Calculated properties

Vacancy-mediated Ga diffusion in tungsten carbide in P-6m2 (on W's site, paired with a vacancy of W) was studied in PBEsol on r²SCAN geometries (remark: not checked against measurements; activation energies built on it missed their lab check), where its in-plane migration barrier, (001) plane equals 3.40 eV, its upper-bound activation energy for migration in three dimensions equals 4.22 eV and its E_saddle,max (solute hops) − E_min (solute–vacancy pair) equals 0.83 eV. Within DFT-PBEsol, Al diffusing interstitially in alpha-quartz germanium dioxide in P3121 (path: the lowest for long-range travel, charge +1) (remark: not checked against measurements) is found to have a migration barrier of 2.22 eV, a volume of migration, defined as +∂E_m/∂p of -30.0 Å³, a strain derivative of the migration barrier for biaxial strain in the (001) plane (tensile positive) of 103 meV/%, a lower limit over orientations of the slope of hopping barrier versus tensile strain, uniaxial loading along [100] of 3 meV/% and a max. dE_m/dε over orientations (uniaxial stress ∥ [100], tensile ε > 0) of 75 meV/%.